DFT results

crystal & system & theory & remark & shortest bond length Ni-Al [Å] & longest bond length Ni-Al [Å] & shortest bond length Ni-Ni [Å] & longest bond length Ni-Ni [Å] & bond length Ni-Cl (to the adsorbate) [Å] \\
\hline
clean (110) surface of NiAl & surface Ni atom (bonded to 6 Al and 4 Ni, and to Cl of the adsorbate; 0.2 Å below the adsorbate-free surface's top heavy atom; one of 2 alike) beside reacted Si2Cl6 (split into Cl5Si2 (on Ni) and Cl (on Al and Ni)), adsorbed at an areal density of 1.08/nm² & r2SCAN+rVV10 & other products may be lower & 2.38 & 2.60 & 2.78 & 2.87 & 2.46 \\